Relaxed structures from a DFT study of interstitial H in amorphous In-Sc oxide (In:Sc = 5:1)

They can include metastable forms and reference structures, such as a clean host or a free molecule. Learned potentials proposed many of the starting structures, and made any amorphous part.

A periodic cell (HIn50O90Sc10, charge -1), relaxed in r2SCAN:
151
Lattice="12.5584 0 0 0 12.5584 0 0 0 12.5584" pbc="T T T"
In 7.924 10.921 0.04
O 1.576 12.176 0.097
O 4.635 2.387 0.18
O 6.802 5.237 0.282
In 10.905 12.091 0.508
O 6.109 11.77 0.853
In 6.899 7.376 1.013
O 2.631 7.411 1.317
O 7.71 9.266 1.379
O 12.246 10.818 1.377
O 11.022 4.797 1.468
O 10.507 8.409 1.451
Sc 12.512 8.848 1.456
O 3.675 10.603 1.592
O 2.368 1.501 1.82
O 8.362 2.59 1.756
O 9.229 11.755 1.84
In 0.674 5.047 1.902
In 3.975 5.733 1.914
In 1.67 11.5 2.063
O 11.253 1.173 2.217
In 7.323 4.338 2.182
In 7.644 0.612 2.29
In 10.339 3.033 2.34
In 4.202 2.427 2.366
O 8.218 6.265 2.447
In 10.359 6.576 2.397
O 5.284 7.325 2.422
O 0.012 6.971 2.535
O 5.303 4.198 2.643
In 3.449 8.776 2.663
O 5.638 1 2.817
O 2.507 4.601 2.809
In 0.638 1.617 2.991
O 1.408 9.464 3.076
In 4.942 11.582 3.113
In 8.422 9.835 3.191
O 0.074 3.631 3.37
O 7.039 11.371 3.621
O 0.173 12.149 3.71
In 10.547 12.335 3.813
O 2.863 11.922 3.889
O 4.762 9.681 4.099
O 8.713 0.849 4.232
O 10.123 10.31 4.206
O 10.195 3.344 4.339
O 3.119 7.39 4.322
In 1.014 7.585 4.301
O 7.604 4.188 4.413
O 10.305 6.234 4.432
Sc 5.708 7.854 4.365
O 3.837 2.605 4.458
O 7.662 8.273 4.555
Sc 1.923 3.898 4.764
In 8.257 6.153 4.846
O 1.429 1.864 4.891
In 1.355 10.884 4.997
In 5.517 3.758 5.1
O 5.68 5.906 5.088
H 6.478 2.082 5.205
Sc 11.431 4.645 5.178
O 0.683 5.769 5.181
In 7.067 12.427 5.468
In 3.224 0.891 5.593
In 8.652 2.636 5.557
O 0.218 9.151 5.575
O 4.936 12.206 5.594
O 10.954 12.298 6.024
O 3.252 4.482 6.131
In 3.885 6.537 6.121
In 10.825 10.113 6.148
O 0.409 3.611 6.333
In 4.713 10.247 6.349
In 12.466 1.561 6.376
O 5.403 8.273 6.374
O 1.396 12.381 6.488
O 7.067 10.679 6.68
O 10.494 2.389 6.805
Sc 7.597 8.657 6.816
O 8.032 6.604 6.924
O 7.975 1.022 6.952
O 9.656 8.668 6.967
O 10.935 5.331 7.091
O 2.647 9.867 7.051
O 2.169 7.081 7.285
In 0.602 5.426 7.403
O 5.7 3.402 7.453
O 8.229 3.815 7.5
Sc 0.931 8.72 7.527
O 3.47 1.585 7.655
In 9.897 0.578 7.793
O 4.68 5.739 7.923
Sc 3.742 3.614 7.994
In 6.745 5.327 7.96
O 11.938 10.248 7.959
Sc 10.152 7.049 8.134
O 12.279 7.161 8.338
O 12.099 0.94 8.409
In 0.744 11.773 8.37
In 10.164 3.827 8.452
O 4.878 10.856 8.466
In 7.152 2.233 8.563
O 1.968 4.644 8.782
O 7.34 8.842 8.777
O 9.176 11.469 8.842
In 7.048 11.018 8.895
In 4.157 0.236 9.075
In 3.151 6.456 9.059
Sc 3.315 9.755 9.202
O 9.239 1.98 9.348
O 6.273 0.501 9.406
O 9.457 5.654 9.423
O 1.376 9.137 9.448
O 2.404 11.668 9.546
Sc 10.645 10.495 9.729
O 4.292 8.031 9.764
O 10.592 8.512 9.902
O 11.696 3.582 9.971
O 6.492 5.831 10.05
O 4.016 3.73 10.054
In 12.291 1.57 10.408
In 0.076 7.622 10.416
In 6.377 8.095 10.409
O 12.204 11.683 10.396
O 6.902 2.843 10.789
O 1.908 6.539 10.758
O 1.674 2.144 10.855
In 2.143 4.258 10.948
O 6.623 10.375 10.963
In 8.259 5.487 11.123
O 4.279 0.008 11.257
In 1.265 10.66 11.3
In 8.998 2.1 11.418
O 3.163 9.718 11.383
In 5.405 4.255 11.504
In 6.043 1.016 11.712
O 8.131 7.51 11.744
In 11.385 4.618 11.79
O 11.328 6.655 11.767
O 9.864 10.545 11.77
O 10.908 1.276 11.937
In 3.366 7.594 11.931
O 9.414 4.02 11.967
In 10.027 8.358 11.964
O 0.325 8.938 12.07
O 7.985 0.55 12.29
In 2.825 1.215 12.278
O 5.373 8.268 12.308
In 4.829 10.557 12.29
O 3.841 5.407 12.354
O 0.776 4.329 12.521

A periodic cell (HIn50O90Sc10, charge -1), relaxed in HSE06:
151
Lattice="12.5584 0 0 0 12.5584 0 0 0 12.5584" pbc="T T T"
In 7.914 10.902 0.03
O 1.615 12.121 0.042
O 4.556 2.376 0.146
O 6.844 5.245 0.28
In 10.885 12.061 0.536
O 6.088 11.77 0.792
In 6.9 7.398 1.001
O 2.595 7.503 1.305
O 12.275 10.811 1.336
O 10.56 8.384 1.409
Sc 12.557 8.84 1.426
O 7.741 9.279 1.388
O 11 4.805 1.492
O 3.688 10.646 1.599
O 2.301 1.472 1.769
O 8.394 2.611 1.769
In 0.669 5.058 1.894
O 9.251 11.767 1.899
In 3.97 5.807 1.981
In 1.681 11.526 2.019
In 7.338 4.356 2.146
In 7.665 0.631 2.287
O 11.224 1.203 2.268
In 4.173 2.383 2.275
In 10.339 3.061 2.418
O 8.21 6.297 2.429
In 10.347 6.597 2.398
O 5.274 7.404 2.402
O 0.013 6.977 2.534
O 5.291 4.171 2.613
In 3.439 8.828 2.655
O 5.655 1.015 2.784
O 2.482 4.71 2.845
In 0.623 1.614 3.005
O 1.402 9.496 3.068
In 4.933 11.615 3.135
In 8.423 9.849 3.201
O 0.1 3.64 3.352
O 7.034 11.375 3.605
O 0.144 12.151 3.659
In 10.514 12.361 3.839
O 2.847 11.948 3.874
O 4.735 9.726 4.101
O 10.094 10.339 4.246
O 8.635 0.888 4.267
O 3.704 2.561 4.301
O 7.627 4.185 4.329
O 3.119 7.436 4.326
In 1.03 7.6 4.276
Sc 5.712 7.923 4.335
O 10.247 3.302 4.422
O 10.265 6.211 4.413
O 7.67 8.291 4.547
Sc 1.913 3.883 4.748
In 5.37 3.885 4.837
In 8.208 6.149 4.816
O 1.373 1.846 4.921
O 5.653 5.976 4.935
In 1.295 10.918 4.927
Sc 11.435 4.689 5.187
O 0.689 5.808 5.19
In 7.112 12.339 5.486
In 3.222 0.893 5.562
H 6.153 2.492 5.631
In 8.63 2.691 5.59
O 0.256 9.158 5.574
O 4.966 12.214 5.575
O 3.402 4.428 6.032
O 10.946 12.295 6.015
In 3.905 6.572 6.112
In 10.834 10.085 6.161
O 0.406 3.644 6.294
O 5.415 8.294 6.341
In 12.454 1.598 6.403
In 4.703 10.251 6.353
O 1.435 12.337 6.462
O 7.093 10.642 6.695
Sc 7.588 8.605 6.819
O 7.945 1.032 6.924
O 10.495 2.368 6.869
O 7.964 6.564 6.886
O 9.662 8.628 6.961
O 10.944 5.327 7.106
O 2.705 9.796 7.108
In 0.612 5.461 7.379
O 2.229 7.031 7.359
O 8.237 3.767 7.462
Sc 0.997 8.695 7.521
O 3.538 1.569 7.633
In 9.887 0.564 7.77
O 4.758 5.73 7.813
O 11.963 10.238 7.941
Sc 3.804 3.603 7.977
In 6.8 5.261 8.049
O 5.728 3.385 8.171
Sc 10.179 7.055 8.151
O 12.287 7.167 8.324
In 0.778 11.753 8.338
O 12.125 0.908 8.391
In 10.163 3.825 8.462
O 4.904 10.811 8.46
In 7.226 2.141 8.668
O 1.936 4.553 8.662
O 7.344 8.811 8.778
O 9.209 11.459 8.816
In 7.075 10.968 8.906
In 4.208 0.184 9.043
In 3.284 6.275 9.117
Sc 3.339 9.691 9.195
O 6.325 0.408 9.445
O 9.254 1.966 9.404
O 9.391 5.632 9.378
O 1.381 9.128 9.446
O 2.438 11.628 9.499
Sc 10.674 10.492 9.717
O 4.296 7.954 9.787
O 10.602 8.517 9.884
O 11.723 3.567 9.998
O 3.879 4.134 10.1
O 6.503 5.853 10.091
In 12.236 1.51 10.394
In 0.12 7.597 10.394
In 6.382 8.087 10.416
O 12.227 11.673 10.363
O 1.917 6.473 10.728
O 1.627 2.098 10.806
In 1.896 4.203 10.791
O 6.868 2.784 10.946
O 6.641 10.352 10.959
In 8.271 5.513 11.141
O 4.272 0.023 11.219
In 1.278 10.621 11.253
O 3.175 9.684 11.372
In 8.977 2.087 11.491
In 5.379 4.284 11.527
O 11.319 6.623 11.677
In 6.034 0.968 11.764
In 11.364 4.602 11.821
O 8.163 7.523 11.754
O 9.861 10.546 11.772
O 10.892 1.225 11.942
O 9.412 4.018 11.931
In 3.395 7.556 11.934
In 10.067 8.355 11.938
O 0.298 8.927 12.031
In 2.788 1.191 12.222
O 5.397 8.307 12.307
In 4.819 10.534 12.278
O 7.996 0.535 12.374
O 0.752 4.317 12.523
O 3.997 5.545 12.488

A periodic cell (HIn50O90Sc10, charge -1), relaxed in r2SCAN:
151
Lattice="12.5584 0 0 0 12.5584 0 0 0 12.5584" pbc="T T T"
In 7.908 10.815 0.023
O 7.964 0.442 0.096
O 1.437 12.199 0.072
O 4.27 2.574 0.2
O 6.792 5.199 0.275
In 10.956 12.052 0.57
O 6.088 11.42 0.942
In 6.875 7.34 0.989
O 2.478 7.478 1.297
O 10.95 4.893 1.413
Sc 0.021 8.807 1.429
O 7.833 9.177 1.404
O 10.538 8.416 1.49
O 3.576 10.616 1.538
O 12.247 10.773 1.496
O 2.36 1.371 1.829
O 8.466 2.612 1.81
In 0.679 5.109 1.785
In 3.932 5.822 1.997
O 9.394 11.653 2.031
In 7.289 4.265 2.121
In 1.678 11.55 2.051
O 5.711 1.073 2.154
In 7.828 0.594 2.327
O 11.282 1.172 2.29
In 10.469 3.084 2.301
In 4.086 2.512 2.361
O 5.231 7.442 2.387
O 8.134 6.191 2.509
In 10.312 6.601 2.468
O 12.538 6.955 2.582
In 3.398 8.811 2.648
O 5.275 4.263 2.663
O 2.498 4.534 2.775
In 0.678 1.657 2.991
In 4.987 11.592 2.951
O 1.402 9.487 3.129
O 0.04 3.655 3.214
In 8.537 9.871 3.189
O 7.036 11.411 3.576
O 0.281 12.203 3.742
In 10.656 12.336 3.835
O 2.983 11.944 3.896
O 4.732 9.745 4.065
O 3.037 7.328 4.246
O 8.673 0.798 4.296
O 10.204 3.284 4.309
In 0.937 7.629 4.341
Sc 5.781 8.019 4.275
O 4.435 2.239 4.392
O 7.462 3.987 4.503
O 10.146 6.149 4.475
O 7.732 8.317 4.549
O 10.003 10.465 4.517
Sc 1.683 4.104 4.716
O 1.652 2.03 4.804
In 8.069 6.077 4.781
O 5.744 6.07 4.91
In 5.353 3.979 4.996
In 1.419 10.86 4.968
O 0.5 5.807 5.224
Sc 11.193 4.616 5.382
In 3.348 0.88 5.548
In 8.653 2.56 5.458
In 7.211 12.239 5.527
O 0.26 9.185 5.625
O 5.099 12.226 5.678
O 3.319 4.502 5.826
O 11.055 0.091 5.959
In 3.906 6.673 6.068
O 0.265 3.606 6.242
In 0.131 1.542 6.285
O 5.416 8.306 6.315
In 4.778 10.293 6.378
In 10.672 10.303 6.45
O 1.498 12.378 6.423
O 7.172 10.536 6.705
Sc 7.653 8.48 6.794
O 7.875 1.146 6.93
O 10.168 2.783 6.917
O 7.956 6.396 6.898
O 9.679 8.585 6.986
O 5.756 3.427 7.094
O 2.773 9.878 7.085
O 10.894 5.39 7.267
O 2.214 7.075 7.304
In 0.515 5.516 7.396
O 3.31 1.695 7.528
Sc 1.023 8.774 7.527
In 9.966 0.801 7.722
Sc 3.725 3.628 7.786
O 4.685 5.7 7.756
O 12.099 10.346 7.954
In 6.694 5.206 8.058
O 12.2 1.08 8.284
Sc 10.237 7.138 8.278
O 9.529 11.352 8.334
O 12.33 7.266 8.362
In 0.873 11.935 8.378
O 1.93 4.565 8.508
O 5.024 10.945 8.531
In 6.657 1.99 8.629
In 10.069 3.9 8.727
O 7.429 8.678 8.773
O 7.907 3.686 8.861
In 7.173 10.802 8.884
In 4.287 0.427 9.116
In 3.267 6.293 9.092
Sc 3.408 9.791 9.179
O 1.426 9.242 9.45
O 2.551 11.76 9.532
O 9.852 1.778 9.627
O 9.606 5.792 9.637
O 7.532 0.179 9.709
H 8.498 0.238 9.674
O 4.299 8.005 9.701
Sc 10.759 10.561 9.708
O 10.661 8.589 9.923
O 11.91 3.78 9.988
O 3.865 4.078 9.958
O 6.36 5.853 10.096
O 12.243 11.801 10.328
In 11.995 1.589 10.373
In 0.165 7.699 10.431
In 6.365 8.033 10.422
In 1.717 4.117 10.6
O 1.505 2.026 10.728
O 1.895 6.457 10.676
O 6.668 10.231 10.941
In 8.137 5.375 11.078
In 1.321 10.719 11.228
O 6.708 2.6 11.283
O 3.161 9.68 11.336
O 4.361 0.038 11.425
In 8.829 1.986 11.533
In 5.232 4.216 11.565
O 9.866 10.581 11.741
O 9.403 3.936 11.817
In 11.3 4.745 11.784
O 8.151 7.439 11.758
O 11.474 6.776 11.863
In 3.343 7.55 11.923
In 10.027 8.347 11.976
O 0.338 9.059 12.044
O 10.831 1.27 12.11
In 2.683 1.227 12.207
In 4.807 10.484 12.228
O 5.353 8.26 12.307
In 5.88 1.029 12.484
O 0.721 4.308 12.459
O 3.953 5.582 12.489

A periodic cell (HIn50O90Sc10, charge -1), relaxed in HSE06:
151
Lattice="12.5584 0 0 0 12.5584 0 0 0 12.5584" pbc="T T T"
In 7.899 10.8 0.026
O 7.979 0.436 0.107
O 1.516 12.163 0.062
O 4.272 2.555 0.204
O 6.809 5.222 0.281
In 10.909 12.061 0.593
O 6.089 11.409 0.93
In 6.894 7.366 1.005
O 2.547 7.449 1.296
O 10.952 4.884 1.422
O 10.559 8.362 1.449
Sc 0.004 8.828 1.435
O 7.854 9.197 1.444
O 12.244 10.791 1.438
O 3.594 10.605 1.538
O 2.358 1.382 1.822
O 8.479 2.635 1.846
In 0.698 5.106 1.795
In 3.964 5.805 1.972
In 1.686 11.528 2.031
O 5.714 1.047 2.148
In 7.292 4.279 2.111
O 9.393 11.67 2.077
In 7.83 0.614 2.332
O 11.274 1.186 2.308
In 10.48 3.095 2.344
In 4.107 2.481 2.354
O 5.252 7.424 2.387
O 8.144 6.188 2.513
In 10.323 6.589 2.478
O 5.281 4.235 2.642
O -0.001 6.955 2.573
In 3.402 8.804 2.638
O 2.501 4.594 2.801
In 4.987 11.57 2.928
In 0.684 1.634 2.987
O 1.399 9.487 3.062
O 0.07 3.63 3.183
In 8.493 9.906 3.245
O 7.015 11.435 3.593
O 0.267 12.185 3.703
O 2.978 11.932 3.887
In 10.641 12.365 3.859
O 4.739 9.741 4.044
O 8.644 0.812 4.298
O 10.224 3.297 4.338
O 3.058 7.376 4.274
In 0.972 7.604 4.324
Sc 5.751 8.008 4.279
O 4.43 2.238 4.384
O 7.454 3.998 4.513
O 10.132 6.14 4.475
O 7.702 8.319 4.555
O 9.967 10.51 4.575
Sc 1.671 4.095 4.712
O 1.648 2.017 4.799
In 8.056 6.08 4.773
O 5.706 6.061 4.895
In 1.387 10.871 4.928
In 5.344 3.976 4.992
O 0.5 5.799 5.225
In 8.651 2.572 5.442
Sc 11.181 4.632 5.431
In 3.348 0.876 5.54
In 7.183 12.244 5.542
O 0.372 9.154 5.594
O 5.08 12.21 5.719
O 3.303 4.497 5.829
O 11.063 0.194 5.937
In 3.905 6.652 6.074
O 0.258 3.603 6.24
In 0.171 1.545 6.301
O 5.406 8.31 6.312
In 4.754 10.281 6.389
O 1.498 12.354 6.41
In 10.552 10.342 6.528
O 7.187 10.543 6.719
Sc 7.616 8.462 6.806
O 7.877 1.151 6.904
O 10.111 2.846 6.939
O 7.883 6.389 6.866
O 9.648 8.567 7.011
O 5.733 3.431 7.079
O 2.799 9.854 7.149
O 10.923 5.409 7.298
O 2.223 7.064 7.308
In 0.533 5.518 7.4
O 3.298 1.7 7.511
Sc 1.038 8.777 7.517
In 9.981 0.855 7.706
Sc 3.72 3.63 7.784
O 4.681 5.688 7.768
O 12.101 10.337 7.904
In 6.691 5.189 8.073
O 12.221 1.073 8.288
Sc 10.275 7.156 8.298
O 9.595 11.391 8.293
O 12.36 7.269 8.374
In 0.872 11.913 8.366
O 1.929 4.57 8.531
O 5.007 10.945 8.534
In 6.64 1.962 8.56
In 10.03 3.917 8.756
O 7.38 8.694 8.777
O 7.867 3.645 8.852
In 7.113 10.794 8.894
In 4.282 0.428 9.094
In 3.268 6.306 9.085
Sc 3.399 9.796 9.198
O 1.417 9.255 9.455
O 2.55 11.771 9.518
H 8.505 0.219 9.628
O 9.847 1.765 9.623
O 9.504 5.815 9.566
O 7.544 0.152 9.668
O 4.296 8 9.719
Sc 10.769 10.581 9.714
O 10.674 8.621 9.913
O 11.866 3.769 9.998
O 3.874 4.051 9.966
O 6.373 5.85 10.104
O 12.263 11.778 10.315
In 11.993 1.6 10.364
In 0.196 7.691 10.431
In 6.358 8.023 10.429
In 1.759 4.123 10.622
O 1.926 6.463 10.679
O 1.482 2.051 10.783
O 6.659 10.23 10.953
In 8.145 5.411 11.101
In 1.313 10.693 11.234
O 3.164 9.675 11.345
O 4.38 0.044 11.416
O 6.724 2.601 11.359
In 8.828 1.986 11.523
In 5.251 4.198 11.563
O 9.852 10.578 11.746
O 9.409 3.943 11.764
In 11.316 4.718 11.805
O 11.429 6.742 11.752
O 8.158 7.464 11.772
In 3.375 7.539 11.923
In 10.045 8.341 11.951
O 10.825 1.244 12.088
O 0.357 9.02 12.056
In 2.699 1.217 12.201
In 4.802 10.49 12.22
O 5.371 8.26 12.311
In 5.889 1.015 12.485
O 0.739 4.361 12.455
O 3.982 5.565 12.473

A periodic cell (In50O90Sc10), relaxed in r2SCAN:
150
Lattice="12.5584 0 0 0 12.5584 0 0 0 12.5584" pbc="T T T"
In 7.934 10.824 0.02
O 1.407 12.237 0.117
O 4.345 2.582 0.198
O 6.839 5.17 0.242
In 10.998 11.996 0.53
O 6.105 11.433 0.933
In 6.903 7.303 0.952
O 2.521 7.485 1.289
O 10.999 4.85 1.398
Sc 0.044 8.751 1.401
O 7.841 9.15 1.354
O 10.555 8.403 1.499
O 3.579 10.634 1.524
O 12.261 10.728 1.515
O 8.492 2.591 1.796
In 0.704 5.05 1.76
O 2.415 1.412 1.871
O 9.361 11.667 1.927
In 3.962 5.813 2.015
O 5.729 1.079 2.123
In 7.335 4.265 2.105
In 1.662 11.505 2.094
O 11.352 1.14 2.247
In 7.822 0.588 2.29
In 10.508 3.041 2.256
In 4.152 2.525 2.397
In 10.348 6.569 2.428
O 5.285 7.411 2.38
O 8.171 6.173 2.51
O 0.027 6.911 2.558
In 3.447 8.811 2.626
O 5.338 4.264 2.703
O 2.545 4.499 2.764
In 4.991 11.609 2.945
In 0.731 1.626 3.054
In 8.509 9.855 3.14
O 0.103 3.64 3.25
O 1.456 9.467 3.157
O 7.046 11.429 3.562
O 0.304 12.174 3.796
In 10.677 12.305 3.793
O 2.998 11.957 3.906
O 4.775 9.73 4.032
O 8.737 0.776 4.243
O 3.095 7.277 4.21
O 10.293 3.298 4.272
In 0.989 7.621 4.293
Sc 5.806 7.984 4.28
O 10.071 10.389 4.347
O 4.508 2.223 4.45
O 10.204 6.189 4.455
O 7.748 8.325 4.548
O 7.552 3.982 4.58
Sc 1.761 4.074 4.729
In 8.134 6.095 4.805
O 1.682 2.022 4.875
O 5.815 6.038 4.981
In 5.455 3.943 5.062
In 1.524 10.86 5.062
O 0.59 5.81 5.221
Sc 11.298 4.67 5.277
In 8.798 2.522 5.426
In 7.195 12.285 5.507
In 3.371 0.897 5.617
O 0.201 9.159 5.584
O 5.087 12.21 5.662
O 3.4 4.434 5.864
In 3.914 6.643 6.049
O 11.015 12.501 5.995
In 10.856 10.143 6.21
In 12.55 1.568 6.346
O 0.311 3.614 6.253
O 5.405 8.292 6.307
In 4.755 10.267 6.326
O 1.47 12.48 6.488
O 7.174 10.594 6.685
Sc 7.696 8.583 6.803
O 2.642 9.915 6.846
O 7.937 1.187 6.866
O 10.334 2.609 6.912
O 8.055 6.493 6.922
O 9.721 8.647 7.022
O 10.898 5.355 7.2
O 5.874 3.435 7.286
O 2.231 7.086 7.298
In 0.545 5.478 7.394
Sc 0.971 8.728 7.49
O 3.622 1.6 7.706
In 9.911 0.656 7.791
O 4.665 5.702 7.759
Sc 3.835 3.608 7.865
O 11.996 10.324 7.947
In 6.683 5.385 8.016
Sc 10.248 7.107 8.265
O 12.329 7.218 8.339
O 12.096 1.008 8.369
In 0.801 11.86 8.369
O 1.956 4.535 8.536
O 4.9 10.768 8.46
In 7.154 2.21 8.702
In 10.19 3.87 8.66
O 9.246 11.444 8.72
O 7.385 8.76 8.755
O 8.069 4.083 8.864
In 7.106 10.955 8.871
In 3.238 6.291 9.082
In 4.271 0.198 9.152
O 6.35 0.397 9.202
Sc 3.358 9.683 9.198
O 1.403 9.188 9.39
O 9.319 1.845 9.463
O 2.48 11.668 9.53
O 4.285 7.955 9.745
Sc 10.682 10.524 9.725
O 9.935 5.775 9.781
O 10.673 8.543 9.94
O 11.874 3.606 9.999
O 3.921 4.059 9.963
O 6.375 5.922 10.088
In 12.172 1.509 10.441
In 0.158 7.692 10.434
In 6.394 8.089 10.413
O 12.234 11.74 10.356
In 1.81 4.114 10.647
O 1.633 2.012 10.726
O 1.895 6.44 10.684
In 8.194 5.35 10.948
O 6.671 10.334 10.917
O 6.712 2.624 11.067
O 3.18 9.687 11.316
In 1.343 10.741 11.263
O 4.324 0.056 11.386
In 8.876 1.994 11.521
In 5.287 4.252 11.554
In 11.284 4.784 11.7
O 8.171 7.411 11.713
O 9.891 10.526 11.77
O 9.398 3.94 11.868
In 3.373 7.536 11.919
O 10.829 1.19 11.994
O 11.57 6.799 11.975
In 10.034 8.309 11.993
O 0.412 9.057 12.037
In 4.827 10.485 12.23
In 2.714 1.237 12.29
O 5.383 8.284 12.295
In 5.888 1.056 12.386
O 0.705 4.266 12.419
O 7.922 0.467 12.542
O 3.964 5.565 12.496
